Calculated properties

Sb diffusing by the vacancy mechanism in cubic Mo3Si (trimolybdenum silicide) [No. 223] (substitutional on the Mo site, paired with V_Mo) was studied in PBEsol on r2SCAN geometries (remark: not checked against measurements), where its solute–vacancy binding enthalpy at 0 K (positive when the pair is bound) equals 1.61 eV.
the AbBcBbA BcCaCcB → AbBcBbA CaAbAaC interlayer slide in parallel bilayer MoSi2N4 (-2% in-plane biaxial strain, sites labeled bottom to top, uppercase for anions and lowercase for cations) was studied in r2SCAN+rVV10 (remark: not checked against measurements), where its maximum interlayer shear stress equals 473 MPa, its C11 (2D, monolayer) equals 648.3 N/m and its C12 (2D, monolayer) equals 205.3 N/m.
Hg incorporated on the In sublattice (Hg_In) in bixbyite indium(III) oxide (charge 0, spin 1/2, on the In site with 6 O at a mean 2.19 Å, about C2 symmetry, nucleus: Hg with 4 O at 2.13 to 2.25 Å, part of the defect, 2.13 Å from the atom with the most spin) was studied in r2SCAN on HSE06 geometries, where its local spin population from Voronoi analysis equals 0.209 electrons.
an extra Sb atom in amorphous Ta4N5 (relaxed from the largest voids, mean over sites) was studied in PBEsol on r2SCAN geometries (remark: the same calculation in r2SCAN missed its lab check; a learned potential made the glass; single hops understate the barrier to diffusion), where its Em of the easiest single hop equals 2.58 eV.
Within r2SCAN+rVV10, a shorted capacitor of polar (Pca21) Hf0.5Zr0.5O2 (001) between N-ended TiN(111) electrodes (8 cation planes thick, ordered alloy, rock-salt TiN strained to fit the film, abrupt single-domain model, polarization counted from cubic fluorite, with 1/2 O added for each outermost cation at its top interface, polarized away from the top interface, at the interface that the polarization points away from) (remark: not checked against measurements; an electrode reconstructed) is found to have an areal density of Hf(film)–Ti(electrode) contacts of 10.1 per nm², a shortest contact distance between film Hf and electrode Ti atoms of 3.32 angstrom and a mean interfacial bond length between film Hf and electrode Ti of 3.62 angstrom.
Within DD-r2SCAN, N incorporated on the O sublattice (N_O) in hexagonal germania (spin-polarized, total moment 1 μB at charge state +2 and 2 μB at charge state +1, not the lowest-energy structure but a metastable one at charge state +1) (remark: it has rearranged away from the named sites; the same atoms are lower as another defect) is found to have a ΔQ (+2/+1) of 8.53 amu^½ Å and a peak atomic displacement for the +2/+1 charge-state pair of 0.47 angstrom.
Within optB88-vdW//rev-vdW-DF2, the reaction Ru(dmbd)(CO)3* → Ru(CO)3* + dmbd* on Ru(10-15) precovered with 11.8 H per nm² (1.69 nm² cell, dmbd: 2,3-dimethylbutadiene) (remark: the same calculation in rev-vdW-DF2 missed its lab check on clean surfaces' barriers; DFT didn't follow the whole path) is found to have a transition-state energy relative to the gas-phase reactant of -1.73 eV.
Within GGA-PBEsol, the polar Pca2₁ phase of Hf0.75Zr0.25O2 with 3.12 cat.% Ge (unstressed, one Hf23Zr8GeO64 SQS, uniform polarization inversion, SA-type oxygen displacement across the cation planes, Pbcm structure on the path) (remark: not checked against measurements) is found to have a transition-state energy for polarization switching, relative to the initial polar state of 160.6 meV per formula unit, an end-point energy difference of the switching path (final minus initial) at fixed dopant arrangement of -0.3 meV per formula unit and a ferroelectric polarization Ps along c, half of the total reversal 2P_s of 71.3 μC cm⁻².
Within rev-vdW-DF2, subsurface interstitial N under the Si/Ti-terminated C54-TiSi2(131) surface (axes a < b < c, 1.4 N atoms/nm², most stable site 2.15 to 4.3 Å deep) is found to have a lowest of the three N normal-mode frequencies in a rigid host of 324 1/cm, a vibrational wavenumber of N in the frozen host (intermediate mode of three) of 668 1/cm and a highest of the three vibrational frequencies of N (host atoms fixed) of 735 1/cm.
Within PBEsol on HSE06 geometries, interstitial Rh (Rh_i) in sapphire (aluminum oxide) (charge 0, spin 1/2, about C1 symmetry, nucleus: Al with 5 O at 1.78 to 2.20 Å and 1 Rh at 2.16 Å, 2.16 Å from the atom with the most spin) (remark: the isotropic part lacks core polarization) is found to have an isotropic ²⁷Al HFCC of -49.9 MHz and a ²⁷Al dipolar hyperfine coupling b (A∥ = a_iso + 2b) of -0.47 MHz.
the surface reaction SiH3N(CH3)2* → SiH2N(CH3)2* + H* on silicon-terminated tetragonal MoSi2(112) precovered with 2.4 (CH3)3CN/nm² (periodic surface cell of 1.65 square nanometres) was studied in optB88-vdW//rev-vdW-DF2 (remark: the same calculation in rev-vdW-DF2 missed its lab check on clean surfaces' barriers), where its energy barrier for the surface reaction from the adsorbed initial state equals 1.23 eV and its transition-state energy relative to the gas-phase reactant equals 0.71 eV.
A vacancy of La next to interstitial H in rhombohedral LaAlO3 [R-3c] (charge -2, C2 symmetry, local vibrational mode: the 2nd highest of 2, a bend or wag of H across its bond to O) was studied in RPBE at r2SCAN's lattice, where its mode frequency (harmonic) equals 945 1/cm.
An O atom (bonded to 4 In; to 3 In without the defect; 3.58 Å from the defect) at an O vacancy (charge +2; the missing O was bonded to 2 In, 1 Ga and 1 Zn; nearest metals Ga at 2.0 Å, In at 2.1 Å, Zn at 2.2 Å, In at 2.2 Å and In at 3.4 Å) in amorphous In-Ga-Zn oxide (In:Ga:Zn = 3:2:1) was studied in HSE06 on r2SCAN geometries (remark: such values missed their lab check; a learned potential made the glass), where its oxygen-17 quadrupolar coupling C_Q equals 2.15 MHz.
Within HSE, the Mn–O complex (Mn_Ga–O_N) in GaN (gallium(III) nitride) (charge 0, spin 5/2, about Cs symmetry, nucleus: Ga with 4 N at 1.92 to 1.96 Å, 3.17 Å from the atom with the most spin, mean of 2 alike) is found to have an e²qQ/h for ⁶⁹Ga of -9.33 MHz, a nuclear quadrupole coupling asymmetry η of 0.17, a local spin population from Voronoi analysis of 0.007 electrons, a PAW-sphere s spin population of the atom of 0.002 electrons, a PAW-sphere p spin population of the atom of 0.003 electrons and a d-orbital spin population in the atom's PAW sphere of 0.002 electrons.
an interfacial Ge dangling bond (Si₂Ge back-bonds) at SiO2 on unstrained Si0.25Ge0.75(001) (0.9 Å into the Si0.25Ge0.75 from interface 1, total charge 0, reaction: Ge-H + HF → Ge-F + H2) was studied in r2SCAN + harmonic transition-state theory (remark: one path at one site in one model; an end point may not be fully relaxed; only H's modes are counted; no tunnelling; not checked against measurements), where its KIE (kH/kD) of the forward reaction at 125 °C equals 4.0, its KIE (kH/kD) of the forward reaction at 400 °C equals 2.5, its kr,H/kr,D at 125 °C equals 2.6 and its kr,H/kr,D at 400 °C equals 2.2.
Within B2GP-PLYP-D3(BJ)//ωB97X-D3(BJ), the gas-phase dissociative ionization e⁻ + W(CO)5(SMe2) → W(CO)4(SMe2)⁺ + CO + 2 e⁻ (remark: not checked against measurements) is found to have a thermodynamic threshold (T = 0 K) of 9.26 eV.
Within r2SCAN with HSE06 band edges, interstitial Ta (Ta_i) in monoclinic Al7BN8 [No. 8] (alloy with ordered site occupancies) (remark: a lower state may be missing; spin-orbit coupling matters here, and is left out; less sure for a partly filled d or f shell; the host's gap may be too narrow) is found to have a charge-state transition level (0/−1) referenced to the VBM of 3.14 eV and a charge-state transition level (0/−1) under the CBM of 1.95 eV.
a single interstitial Mo atom in a-Al3O3N (net charge 0, mean of per-cell minimum-energy sites) was studied in HSE06 on r2SCAN geometries (remark: not checked against measurements; a learned potential made the glass), where its solution energy relative to a free Mo atom equals -1.04 eV.
Within ωB97X-D3(BJ), the transition state of the gas-phase ligand exchange NiCp(NO) + Al(CH3)3 → Ni(CH3)(NO) + Al(CH3)2Cp (singlet path, step 1 of 2) (remark: spin-contaminated) is found to have a Ni–C distance (bond broken in the reaction) of 2.13 angstrom, a nickel-carbon bond order from Mayer analysis for the bond that the reaction breaks of 1.73, an Al–C distance (bond broken in the reaction) of 1.99 angstrom, an aluminum-carbon bond order from Mayer analysis for the bond that the reaction breaks of 0.96, a Ni–C distance (bond formed in the reaction) of 2.74 angstrom and a MBO(Ni–C) for the bond formed during the reaction of 0.12.
An In atom (neighbours O at 2.08, 2.15, 2.19, 2.25 and 2.61 Å; H at 1.82 Å; nearest metal In at 3.04 Å; 1.82 Å from the defect) at interstitial H (charge -1; as H on metal; nearest metals In at 1.8 Å, In at 1.9 Å, Zn at 2.6 Å, In at 3.2 Å and Zn at 3.5 Å) in amorphous In-Zn oxide (In:Zn = 2:1) was studied in HSE06 ΔSCF on r2SCAN geometries (remark: not checked against measurements; a learned potential made the glass; usually not the lowest form at this charge; without the cell's charged background, about 0.2 eV higher per unit of positive charge), where its indium 3d core-level binding energy minus its mean value in the film without defects equals 0.09 eV.
Within binary-encounter-Bethe (BEB) theory on Hartree-Fock orbitals with an ωB97M-V threshold, gaseous SeF (name: selenium monofluoride) (remark: this method missed its lab check) is found to have a maximum total electron-impact ionization cross section of 4.61 Å².
Within r2SCAN on HSE06 geometries, O on C's site next to O on C's site in C [Fd-3m] (charge -1, spin 1/2, about Cs symmetry, nucleus: O with 2 C at 1.38 Å, part of the defect, 2.04 Å from the atom with the most spin) is found to have a quadrupolar coupling constant χ of oxygen-17 of -12.9 MHz and a local spin population from Voronoi analysis of 0.093 electrons.
An O atom (bonded to 4 In; 2.62 Å from the defect) at an O vacancy holding one H (charge +1; as H on metal; the missing O was bonded to 4 In; nearest metals In at 2.1 Å, In at 2.3 Å, In at 2.5 Å, In at 2.6 Å and Ga at 3.3 Å) in amorphous In-Ga-Zn-O (In:Ga:Zn = 4:1:1) was studied in r²SCAN (remark: such values missed their lab check; a learned potential made the glass; the sign means little, as η is near 1), where its oxygen-17 quadrupolar coupling C_Q equals -2.69 MHz and its asymmetry parameter of the nuclear quadrupole interaction equals 0.95.
Within r2SCAN ΔSCF on r2SCAN+rVV10 geometries, a Ti atom (in Cl3Ti; bonded to 3 Cl, and to 2 O of the surface) of the adsorbed product of the step O-H* + TiCl4 → O-TiCl3* + HCl on hydroxylated (111) surface of bixbyite-type Y2O3 with a bridging OH coverage of 3.1 nm⁻² (coverage 0.52 × 10¹⁴ cm⁻²) (remark: not checked against measurements; the product may have lower forms; less sure for a transition metal in a compound) is found to have an initial-state contribution to the Ti 2p3/2 core-level shift relative to Ti bonded to 4 Cl in gas-phase TiCl4 of -3.23 eV.
the gas-phase dissociative ionization e⁻ + SiF2(NMe2) → SiF2 + NMe2⁺ (rearranged) + 2 e⁻ was studied in PBE0-D3(BJ)//ωB97X-D3(BJ) (remark: not checked against measurements), where its thermodynamic threshold (T = 0 K) equals 8.01 eV.
Be migration by the vacancy mechanism in HfB2 [P6/mmm] (on Hf's site, paired with a vacancy of Hf) was studied in r²SCAN (remark: not checked against measurements; may not be converged with the cell's size), where its solute–vacancy binding enthalpy at 0 K (positive when the pair is bound) equals 0.23 eV.
Within HSE06 on r2SCAN geometries, an In atom (neighbours O at 2.06, 2.10, 2.16, 2.23 and 2.37 Å; nearest metal Zn at 3.14 Å; 4.61 Å from the defect) at an O vacancy (charge +1; the missing O was bonded to 2 In and 2 Zn; nearest metals Zn at 2.1 Å, In at 2.1 Å, Zn at 2.2 Å, In at 2.3 Å and Ga at 3.7 Å) in amorphous In-Ga-Zn-O (In:Ga:Zn = 5:1:6) (remark: a learned potential made the glass; the structure isn't a minimum in HSE06; it may ionize in a larger cell; this form is never the stable one in HSE06) is found to have an integrated s spin density within the atom's PAW sphere of 0.005 electrons, an atomic p spin population (PAW sphere) of 0.002 electrons and a d-orbital spin population in the atom's PAW sphere of 0.000 electrons.
a single Mo adatom on 1.5% biaxially tensile-strained Au(111) was studied in transition-state theory on RPBE with r2SCAN+rVV10's prefactor (remark: not checked against measurements; only a scale, as the barrier is under 3 kT), where its k_hop per path along the easiest direction (T = 25 °C) equals 2.7e+11 s⁻¹, its k_hop per path along the easiest direction (T = 100 °C) equals 4.1e+11 s⁻¹, its k_hop per path along the easiest direction (T = 250 °C) equals 6.3e+11 s⁻¹ and its k_hop per path along the easiest direction (T = 400 °C) equals 8.1e+11 s⁻¹.
the transition state of the gas-phase abstraction Pt(CH3)2(cod) + NH2 → Pt(CH2)(CH3)(cod) + NH3 (doublet path; cod: 1,5-cyclooctadiene) was studied in ωB97X-D3(BJ), where its imaginary frequency ν‡ (absolute value) equals 1610 1/cm, its Σq_Hirshfeld (atoms of reactant 1) equals 0.09 e and its total spin population on the atoms of the first reactant equals 0.45.
the elementary step CH3CH(CH3)OH* → CH3CH(CH2)OH* + H* on the Rh(111) surface precovered by 2.5 Me-amd nm⁻² (1.57 nm² cell, Me-amd: N,N'-dimethylacetamidinate) was studied in harmonic transition-state theory on optB88-vdW//rev-vdW-DF2 (remark: the same calculation in rev-vdW-DF2 missed its lab check on clean surfaces' barriers; any barrier to entering the layer is left out; may be too fast, as any rise to the separated fragments isn't counted), where its log10(sr) at 300 °C, with sr the reactive sticking coefficient without blocking by the layer equals -2.5.
Mo(NH3)(PF3)5(ad) → Mo(NH2)(PF3)5(ad) + H(ad) on β-Mo2N(001) (Mo/N-terminated) was studied in rev-vdW-DF2 (remark: this method puts whole depositions too far uphill), where its energy of reaction with all species adsorbed separately equals -0.92 eV.
An H atom (of a hydroxyl; nearest O at 0.966 and 2.57 Å; its O has Ga at 1.96 Å (which has 5 O), Ga at 1.97 Å (6 O), Ga at 2.33 Å (5 O)) at interstitial H (charge -1; as a hydroxyl; nearest metals Ga at 2.5 Å, Ga at 2.6 Å, Ga at 2.9 Å, Ga at 3.2 Å and Ga at 3.2 Å) in amorphous Ga2O3 was studied in HSE06 on r2SCAN geometries (remark: such values missed their lab check, which had only other elements; a learned potential made the glass; it may ionize in a larger cell; metals trap two of the electrons), where its NQCC C_Q for ²H equals 0.297 MHz and its asymmetry parameter of the nuclear quadrupole interaction equals 0.04.